## Si-I, defect pair of a tin substitutional and a nitrogen substitutional, charge 0, spin 1/2, about C3v symmetry, nucleus: Si with 4 Si at 2.35 to 2.36 Å, 7.78 Å from the atom with the most spin, mean of 3 alike
DFT-HSE06 results
site spin magnetisation (Voronoi-cell integration): 0.007 electrons
s-orbital spin population in the atom's PAW sphere: 0.001 electrons
local p-channel spin population (PAW-sphere projection): 0.001 electrons

## 4H-SiC, defect pair of interstitial fluorine and the carbon self-interstitial, 4H polytype, charge -2, spin 1/2, about Cs symmetry, nucleus: F with 4 Si at 1.91 to 2.05 Å, part of the defect, 2.39 Å from the atom with the most spin
r2SCAN on HSE06 geometries results
site spin magnetisation (Voronoi-cell integration): 0.003 electrons